Within ωB97X-V, an intermediate of the gas-phase ligand exchange WOF4 + AlH3 → WH(O)F3 + AlH2F (singlet, with both the old and the new bonds) is found to have a length of the additional W-Al bond between the two reactants of 3.03 Å, a W-Al MBO (additional reactant–reactant bond) of 0.16 and a sum of Hirshfeld atomic charges Σq over the fragment from reactant 1 of -0.08 e.